- C4NSc8 (R-3m, rhombohedral): r²SCAN R(450 nm) 33 %, R(550 nm) 42 %, R(633 nm) 40 %, R(650 nm) 39 %
- Pd4CuZn5 (P4/mmm): r²SCAN R(450 nm) 49 %, R(550 nm) 61 %, R(633 nm) 70 %, R(650 nm) 72 %
- Pu3GeC (P63/mmc): r²SCAN R(450 nm) 44 %, R(550 nm) 48 %, R(633 nm) 48 %, R(650 nm) 49 %
- GaGeMg2Sr (I4mm, tetragonal): r²SCAN R(450 nm) 45 %, R(550 nm) 54 %, R(633 nm) 54 %, R(650 nm) 54 %
- Ag2CuPt (P4mm, tetragonal): r²SCAN R(450 nm) 57 %, R(550 nm) 64 %, R(633 nm) 64 %, R(650 nm) 64 %
- Sc4AgAl12 (Im-3m): r²SCAN R(450 nm) 55 %, R(550 nm) 63 %, R(633 nm) 64 %, R(650 nm) 64 %
- La3Si7Sr2 (P-62m, hexagonal): r²SCAN R(450 nm) 45 %, R(550 nm) 51 %, R(633 nm) 50 %, R(650 nm) 48 %
- Li5Ca7Sn11 (Cmcm): r²SCAN R(450 nm) 46 %, R(550 nm) 47 %, R(633 nm) 44 %, R(650 nm) 44 %